Simulation summary

At the PBEsol level, Pca2_1 ZrO<sub>2</sub>:(Y,Si) with 6.25% Y and 3.12% Si on the cation sublattice and 1.56% charge-compensating V_O on the O sublattice (no applied stress, random alloy modelled by one Zr<sub>29</sub>Y<sub>2</sub>SiO<sub>63</sub> SQS, single-domain, axis convention: 1 the longest axis, 3 parallel to P on the fluorite-referenced branch) (remark: not checked against measurements) shows a piezoelectric stress coefficient e<sub>31</sub> of -0.45 C/m2, a piezoelectric stress coefficient e<sub>32</sub> of -1.09 C/m2, a piezoelectric stress coefficient e<sub>15</sub> of 0.09 C/m2 and a piezoelectric stress coefficient e<sub>24</sub> of 0.86 C/m2.